Calculated properties

a Si vacancy near the interface of pseudomorphic Si on Si0.75Ge0.25(001), 7.4 Å into the Si from interface 1, at a site bonded to 4 Si by HSE06 (remark: one site in one model; this method missed its lab check) -> E(-1/-2) − E_V, with E_V of Si 0.93 eV, trap depth below the Si conduction band, -1/-2 transition 0.05 eV